r²SCAN run on trigonal IrPdPt (P3m1) finished: electric field gradient Vzz at Pt = 1.26 ×10²¹ V/m², quadrupole asymmetry parameter for platinum = 0.00